Formula  Symmetry  Method  Result
Y2Pt4Ga3Si  P-4m2  DFT (r2SCAN)  unscreened intraband plasma energy 3.92 eV; smallest principal Drude plasma energy ħω_p 2.10 eV; lowest plasmon frequency 15.94 eV; localized surface plasmon resonance quality factor −ε_1/ε_2 at 633 nm 0.48; solar absorptivity of the opaque material 39 %; visible transmittance T_vis at a film thickness of 10 nm 35 %
In2Sc3Te6  C2/m  r2SCAN+rVV10  unscreened intraband plasma energy 2.10 eV; smallest principal Drude plasma energy ħω_p 1.86 eV; lowest plasmon frequency 15.21 eV; solar absorptivity of the opaque material 63 %; visible transmittance T_vis at a film thickness of 10 nm 30 %; width of the photon-energy range with hyperbolic dispersion 0.00 eV
Rh3Ni2Y  P6/mmm  DFT (r2SCAN)  unscreened intraband plasma energy 5.03 eV; smallest principal Drude plasma energy ħω_p 4.71 eV; lowest plasmon frequency 9.55 eV; localized surface plasmon resonance quality factor −ε_1/ε_2 at 633 nm 0.50; solar absorptivity of the opaque material 29 %; visible transmittance T_vis at a film thickness of 10 nm 17 %
GaCdRb2Sb2  Ibam  r2SCAN+rVV10  unscreened intraband plasma energy 2.47 eV; smallest principal Drude plasma energy ħω_p 0.09 eV; lowest plasmon frequency 0.79 eV; interband absorption edge 0.77 eV; width of the transparent window on the high-energy side of the plasmon 0.00 eV; solar absorptivity of the opaque material 62 %
ZnRu5Sc2B2  P4/mbm  DFT (r2SCAN)  unscreened intraband plasma energy 3.99 eV; smallest principal Drude plasma energy ħω_p 2.42 eV; lowest plasmon frequency 9.21 eV; localized surface plasmon resonance quality factor −ε_1/ε_2 at 633 nm 0.22; solar absorptivity of the opaque material 40 %; visible transmittance T_vis at a film thickness of 10 nm 34 %
NiYbC2  Amm2  DFT (r2SCAN)  unscreened intraband plasma energy 2.42 eV; smallest principal Drude plasma energy ħω_p 1.04 eV; lowest plasmon frequency 17.06 eV; solar absorptivity of the opaque material 60 %; visible transmittance T_vis at a film thickness of 10 nm 38 %; width of the photon-energy range with hyperbolic dispersion 0.49 eV
A15 SnMo3  Pm-3n  DFT (r2SCAN)  unscreened intraband plasma energy 5.39 eV; lowest plasmon frequency 21.28 eV; solar absorptivity of the opaque material 39 %; visible transmittance T_vis at a film thickness of 10 nm 11 %; interband ε_2 averaged over 800–2500 nm 34
AlGa2Hf2  Fdd2  DFT (r2SCAN)  unscreened intraband plasma energy 3.61 eV; smallest principal Drude plasma energy ħω_p 2.97 eV; lowest plasmon frequency 16.30 eV; solar absorptivity of the opaque material 46 %; visible transmittance T_vis at a film thickness of 10 nm 24 %; width of the photon-energy range with hyperbolic dispersion 0.00 eV
PtRh3Ba2Sb4  P-4m2  DFT (r2SCAN)  unscreened intraband plasma energy 4.03 eV; smallest principal Drude plasma energy ħω_p 2.45 eV; lowest plasmon frequency 12.64 eV; localized surface plasmon resonance quality factor −ε_1/ε_2 at 633 nm 0.13; solar absorptivity of the opaque material 44 %; visible transmittance T_vis at a film thickness of 10 nm 44 %
Zn3Pt2NiY3  P-62m  DFT (r2SCAN)  unscreened intraband plasma energy 4.00 eV; smallest principal Drude plasma energy ħω_p 3.23 eV; lowest plasmon frequency 13.53 eV; localized surface plasmon resonance quality factor −ε_1/ε_2 at 633 nm 0.01; solar absorptivity of the opaque material 38 %; visible transmittance T_vis at a film thickness of 10 nm 26 %
AuIr3La8Te4  R-3m  r2SCAN+rVV10  unscreened intraband plasma energy 2.65 eV; smallest principal Drude plasma energy ħω_p 2.59 eV; lowest plasmon frequency 12.70 eV; solar absorptivity of the opaque material 61 %; visible transmittance T_vis at a film thickness of 10 nm 46 %; width of the photon-energy range with hyperbolic dispersion 0.00 eV
RhCuTe4  P2/m  r2SCAN+rVV10  unscreened intraband plasma energy 2.78 eV; smallest principal Drude plasma energy ħω_p 1.82 eV; lowest plasmon frequency 18.41 eV; solar absorptivity of the opaque material 44 %; visible transmittance T_vis at a film thickness of 10 nm 20 %; width of the photon-energy range with hyperbolic dispersion 0.00 eV
Bi2PdRhBa  P21/m  r2SCAN+rVV10  unscreened intraband plasma energy 3.96 eV; smallest principal Drude plasma energy ħω_p 2.89 eV; lowest plasmon frequency 10.74 eV; localized surface plasmon resonance quality factor −ε_1/ε_2 at 633 nm 0.42; solar absorptivity of the opaque material 44 %; visible transmittance T_vis at a film thickness of 10 nm 50 %
Ag2MgLa  Amm2  DFT (r2SCAN)  unscreened intraband plasma energy 4.17 eV; smallest principal Drude plasma energy ħω_p 2.85 eV; lowest plasmon frequency 10.08 eV; localized surface plasmon resonance quality factor −ε_1/ε_2 at 633 nm 0.70; solar absorptivity of the opaque material 35 %; visible transmittance T_vis at a film thickness of 10 nm 35 %
Au4Pd5Mg4  I4/m  DFT (r2SCAN)  unscreened intraband plasma energy 5.29 eV; smallest principal Drude plasma energy ħω_p 5.13 eV; localized surface plasmon resonance quality factor −ε_1/ε_2 at 633 nm 0.70; solar absorptivity of the opaque material 32 %; visible transmittance T_vis at a film thickness of 10 nm 31 %; width of the photon-energy range with hyperbolic dispersion 0.00 eV
Mo4W5  C2/m  DFT (r2SCAN)  unscreened intraband plasma energy 7.44 eV; smallest principal Drude plasma energy ħω_p 7.28 eV; lowest plasmon frequency 10.69 eV; solar absorptivity of the opaque material 36 %; visible transmittance T_vis at a film thickness of 10 nm 16 %; width of the photon-energy range with hyperbolic dispersion 0.00 eV